DFT results

adsorbed Ni monomer on Ti(0001) stretched biaxially by 3% / PBEsol / shortest distance to an Ti atom at the transition state of the lowest-barrier hop: 2.32 angstrom / adatom z coordinate at the saddle point of the easiest hop, with the clean surface's topmost atom at z = 0: 1.63 angstrom / absolute Hirshfeld spin moment of the adatom at the saddle point of the easiest hop: 0.00 μB